Pd(111) on MoC(10−11) (tungsten carbide structure)
functional: r2SCAN+rVV10
work of interfacial separation per unit area: 4.10 J m⁻²
min(W_sep, 2γ_metal): 3.78 J m⁻²
equilibrium wetting angle θeq: 0 °
equilibrium interface separation deq: 2.12 Å

Hf2Te (space group P63/mmc, #194)
functional: r²SCAN
remark: the crystal is unstable
exothermicity of the reaction with Mg(s): 0.63 eV per Mg atom

MoSi2(001) on Ca3AsN(001), coincidence cell 2
functional: r2SCAN+rVV10
remark: this method failed a lab check: work of separation
interface separation energy: 1.09 J m⁻²

Na(110)/Sr-terminated SrHfO3(101) (orthorhombic perovskite structure)
functional: r2SCAN+rVV10 with HSE06 band edges
barrier height ΦBn: 1.86 eV

Pm-3m BaZrO3(100) on Fd-3m Si(100)
functional: r2SCAN+rVV10 with HSE06 band edges
valence band step from Si to BaZrO3: -3.16 eV
conduction band step from Si to BaZrO3: 0.403 eV

Sc2Se3(001) with a cubic ZnS(110) overlayer
functional: r2SCAN+rVV10 with HSE06 band edges
valence band step from Sc2Se3 to ZnS: -0.930 eV
conduction band step from Sc2Se3 to ZnS: 1.22 eV

Co2Si(001) on Sr2SnS4(010)
functional: r2SCAN+rVV10
remark: this method failed a lab check: work of separation
interface separation energy: 1.46 J m⁻²

In0.375Ga0.625As0.1875P0.8125/In0.25Al0.75As0.625P0.375 heterojunction on In0.5Al0.5P(001)
functional: HSE06 + SOC
conduction band step from In0.375Ga0.625As0.1875P0.8125 to In0.25Al0.75As0.625P0.375: 0.0649 eV
valence band step from In0.25Al0.75As0.625P0.375 to In0.375Ga0.625As0.1875P0.8125: 0.189 eV
computed band gap Eg of In0.375Ga0.625As0.1875P0.8125: 1.71 eV
computed band gap Eg of In0.25Al0.75As0.625P0.375: 1.97 eV

TaC deposited on BeTe(110)
functional: r²SCAN
interface energy per unit area: 1.50 J m⁻²

CsHgF3(110) covered by monoclinic MoTe2(001)
functional: r2SCAN+rVV10 with HSE06 band edges
remark: this method failed a lab check: a barrier's change between two metals on one substrate
barrier height ΦBn: 0.157 eV
barrier height ΦBp: 2.17 eV

R3m MoS2(0001) on F-43m InAs(111)A
functional: r2SCAN+rVV10 with HSE06 band edges
valence band step from InAs to MoS2: -0.842 eV
conduction band step from InAs to MoS2: 0.278 eV

CaMg2Bi2(10-11) with a Sr3As4(010) overlayer
functional: r2SCAN+rVV10 with HSE06 band edges
valence band step from CaMg2Bi2 to Sr3As4: -0.923 eV
conduction band step from CaMg2Bi2 to Sr3As4: -0.363 eV

ScAl3N4(010) [wurtzite (11-20)] covered by Li(110)
functional: r2SCAN+rVV10 with HSE06 band edges
remark: this method failed a lab check: a barrier's change between two metals on one substrate
barrier height ΦBn: 2.00 eV
barrier height ΦBp: 3.04 eV

SiO2 with an AlTi overlayer
functional: r2SCAN with HSE06 band edges
remark: a learned potential made the glass; doubtful
barrier height ΦBp: 5.15 eV

PdSe2(001) covered by LuS(100)
functional: r2SCAN+rVV10 with HSE06 band edges
remark: this method failed a lab check: a barrier's change between two metals on one substrate
barrier height ΦBp: 0.399 eV

In(001) on MgAu(100)
functional: r2SCAN+rVV10
interface separation energy: 1.91 J m⁻²
minimum interfacial distance: 2.94 Å
Φ(In) − Φ(MgAu): -0.948 eV

PbZrO3(011) covered by W2C(101)
functional: r2SCAN+rVV10 with HSE06 band edges
remark: this method failed a lab check: a barrier's change between two metals on one substrate
barrier height ΦBn: 1.23 eV
barrier height ΦBp: 2.30 eV

tetragonal MoO2(101) on ferroelectric orthorhombic HfO2(210)
functional: r2SCAN+rVV10
minimum interfacial distance: 2.05 Å
interface dipole potential step ΔV: -0.390 eV

Ba3P4(110) on MgRh2O4(100)
functional: r2SCAN+rVV10
interface separation energy: 2.94 J m⁻²
minimum interfacial distance: 1.55 Å
interface dipole potential step ΔV: -2.15 eV

cubic ZrO2(111) on Ge(111)
functional: r2SCAN+rVV10
interface separation energy: 0.828 J m⁻²
minimum interfacial distance: 1.92 Å
interface dipole potential step ΔV: -0.534 eV

Fm-3m ZrB12(100) on P2/c YTaO4(001)
functional: r2SCAN+rVV10
minimum interfacial distance: 1.46 Å
interface dipole potential step ΔV: 0.926 eV

Al0.875In0.125N/Ga0.25Al0.75N heterojunction on AlN(0001)
functional: HSE06 + SOC
conduction band step from Al0.875In0.125N to Ga0.25Al0.75N: 0.367 eV
computed band gap Eg of Al0.875In0.125N: 4.46 eV
computed band gap Eg of Ga0.25Al0.75N: 5.04 eV

ZrSi deposited on BeTe(001)
functional: r2SCAN with HSE06 band edges
remark: this method failed a lab check: a barrier's change between two contacts on one III–V crystal; this method failed a lab check: a barrier's change between two nitrides or other such compounds on Si or Ge
barrier height ΦBn: 1.55 eV
barrier height ΦBp: 0.854 eV

YPt3(111) on SiO2(101) [I-42d]
functional: r2SCAN+rVV10
remark: this method failed a lab check: work of separation
interface separation energy: 1.25 J m⁻²

ZnSe(100) on BiOBr(001)
functional: r2SCAN+rVV10
interface separation energy: 0.383 J m⁻²
minimum interfacial distance: 3.02 Å
interface dipole potential step ΔV: 0.480 eV

Ta0.8Ti0.2O2.4/4H-SiC interface
functional: dielectric-dependent PBE0
remark: a learned potential made the glass
computed band-gap energy of the gate insulator: 5.44 eV

BaNbO3(100) on TiN(100)
functional: r2SCAN+rVV10
interface separation energy: 3.24 J m⁻²
minimum interfacial distance: 2.12 Å
Φ(BaNbO3) − Φ(TiN): -0.0966 eV

CuPN2(100) covered by ZrH2(101)
functional: r2SCAN+rVV10 with HSE06 band edges
remark: this method failed a lab check: a barrier's change between two metals on one substrate
barrier height ΦBn: 2.06 eV
barrier height ΦBp: 1.22 eV

tetragonal GeO2(100) with a Ge(100) overlayer
functional: r2SCAN+rVV10 with HSE06 band edges
valence band step from GeO2 to Ge: 3.32 eV
conduction band step from GeO2 to Ge: 0.244 eV
experiment: the interface of Ge with GeO2: valence band offset 3.8 eV (Ge's edge is the higher), conduction band offset 0.6 eV (GeO2's edge is the higher)

CoSi2(110) on Li2PdO2(001)
functional: r2SCAN+rVV10
remark: this method failed a lab check: work of separation
interface separation energy: 0.686 J m⁻²

1L-InSe/1L-PbI2
functional: r2SCAN+rVV10 with HSE06 band edges
remark: this method failed a lab check: barrier for holes
valence band step from InSe to PbI2: -0.338 eV

In(101)/NaCl(001) (rock salt structure)
functional: r2SCAN+rVV10 with HSE06 band edges
barrier height ΦBn: 2.73 eV